Crystal & Space group & Case & Method & Remark & Highest phonon wavenumber at q = 0 (without LO–TO splitting) [cm-1] \\
\hline
stannite Cu$_{2}$HgGeS$_{4}$ & - & (110) biaxial strain, ε$_{∥}$ = +1%, ε$_{⊥}$ = 0 & DFT-PBEsol & without LO-TO splitting & 356 \\
tetragonal MgSc$_{2}$Ni & P4/mmm, no. 123 & - & DFT-PBEsol & without LO-TO splitting & 244 \\
rhombohedral Mg$_{3}$Zn$_{2}$Se$_{2}$Te$_{3}$ & R3m, no. 160 & +2% equibiaxial strain in (10-10) & DFT-PBEsol & without LO-TO splitting & 307 \\
Ti4C3Si & Pmm2 & - & DFT-PBEsol & without LO-TO splitting & 622 \\